First-principles data

With HSE06 hybrid DFT, we obtain for monoclinic C11H12ClN (space group P2_1, No. 4) a computed energy gap of 3.8 eV. With HSE06 hybrid DFT, we obtain for trigonal F6NaTeTl (space group P-31c, No. 163) a computed energy gap of 4.8 eV. With r2SCAN meta-GGA, we obtain for orthorhombic Au3Cu3Zn2 (space group Immm, No. 71) a computed energy gap of 0.0 eV. With HSE06 hybrid DFT, we obtain for monoclinic PPdRb (space group C2/m, No. 12) a computed energy gap of 0.0 eV. With r2SCAN+rVV10, we obtain for monoclinic AgSbTe3Tl (space group P2_1/m, No. 11) a computed energy gap of 0.0 eV. With HSE06 hybrid DFT, we obtain for Ce4CmO9 (space group Imm2) a computed energy gap of 0.3 eV. With HSE06 hybrid DFT, we obtain for tetragonal CaGe2Rh2 (space group P4/nmm, No. 129) a computed energy gap of 0.0 eV. With HSE06 hybrid DFT, we obtain for BaSiO3 (space group P212121) a computed energy gap of 6.4 eV. With r2SCAN meta-GGA, we obtain for tetragonal Al7CuY2 (space group P4mm, No. 99) a computed energy gap of 0.0 eV. With HSE06 hybrid DFT, we obtain for monoclinic BrH2IO2Sr2 (space group Cm, No. 8) a computed energy gap of 5.1 eV. With HSE06 hybrid DFT, we obtain for monoclinic Ag2BaF8Sn (space group P2/m, No. 10) a computed energy gap of 3.4 eV. Calculations on SrCa(O2)2 (space group C2/m) with HSE06 hybrid DFT yield a computed energy gap of 4.4 eV.